Simulation summary

Zr4TiNbN6 (P3m1, no. 156), Nb_Zr^0 (site 4 of 4), relative to the pure elements, supercell of 48 atoms
functional: PBEsol
remark: doubtful: the cells may differ in a second way, such as a distortion that only some of them made, so their differences needn't come from the stated change
defect formation enthalpy ΔHf: 1.38 eV

ZrPd12Bi3 (P4/mmm, no. 123)
functional: r2SCAN
remark: doubtful: the average over energy may be far from the value at the Fermi level itself, and can even change the other way
DOS near EF (about ±0.4 eV): 0.499 states/eV per atom

ZrPd14Sn (P4/mmm, no. 123), V_Pd^0 (site 3 of 5), relative to the pure elements, supercell of 32 atoms
functional: HSE06
remark: doubtful: it includes the strain energy of another functional's geometry
defect formation enthalpy ΔHf: 1.63 eV

α-yttrium sulfofluoride, As_S, on 1 of 8 sublattice sites
functional: LDA
remark: doubtful
theoretical largest eigenvalue gap in the neighborhood of the Fermi level: 0.419 eV

2H-metallic silver, Al_Ag, on 1 of 36 sublattice sites
functional: LDA
remark: doubtful: it includes the strain energy of another functional's geometry
substitutional energy: -0.89 eV

Sr2Rh5Zn5 (Pmmm), neutral Rh-on-Zn antisite (next to 4 Rh and 4 Zn), 24-atom cell
functional: PBEsol
DOS near EF (about ±0.4 eV): 0.832 states/eV per atom

ordered InP0.5As0.5(010) surface (Cm, no. 8), slab thickness = 8.5 Å
functional: PBEsol
specific surface energy: 0.60 J m⁻²

Y6PdIn2 (P-62m, no. 189), Lu_Y (14-fold site), on 1 of 18 sublattice sites
functional: r2SCAN+SOC
substitutional energy: -0.02 eV

Ba3ScTi2O9 (P-3m1, no. 164), N_i^0, relative to the pure elements, supercell of 30 atoms
functional: SOGGA
remark: doubtful: it includes the strain energy of another functional's geometry
defect formation enthalpy ΔHf: 1.35 eV

ordered SiS0.5Se1.5 (Cm, no. 8), I_Se (site 1 of 3), on 1 of 24 sublattice sites
functional: M08-HX
theoretical E_LUMO − E_HOMO: 2.627 eV
total magnetization of the cell: 1 μ_B
maximum local spin moment: 0.153 μ_B

AlB2-type ytterbium diboride
functional: HISS
DOS near EF (about ±0.4 eV): 0.324 states/eV per atom

Cu4AlGa3Se2Te6 (P1, no. 1)
functional: BLYP+D3
remark: doubtful: it includes the strain energy of another functional's geometry
enthalpy of mixing ΔH_mix from the Cm end members Cu2Ga2SeTe3 and Cu2Al2SeTe3: 0.213 meV/atom

Cs3Bi3S3TeSe2 (Cm, no. 8)
functional: r2SCAN
mean atomic volume: 33.6 Å³ per atom

zirconium boride (ZrB2) (P-3m1, no. 164), Na_Zr, on 1 of 18 sublattice sites
functional: PBEsol
DOS near EF (about ±0.4 eV): 0.115 states/eV per atom

In6NP3As2 (Cm, no. 8), V_In^0 (site 1 of 6), relative to the pure elements, supercell of 36 atoms
functional: r2SCAN+D3(BJ)-ATM
remark: doubtful
defect formation enthalpy ΔHf: 2.88 eV

ordered Ge0.125Si0.875 (R-3m, no. 166), As_Ge, 25% As doping, in-plane biaxial strain of +0.8%, (0001) orientation (pseudocubic {111})
functional: GFN1-xTB (tight binding)
DOS near EF (about ±0.4 eV): 0.698 states/eV per atom